{"compound": "the reaction CH3CO* → CH2CO* + H* on Ru(10-15)", "method": "optB88-vdW//rev-vdW-DF2", "remark": "not checked against measurements", "reaction energy at infinite separation of the adsorbed species [eV]": -0.20}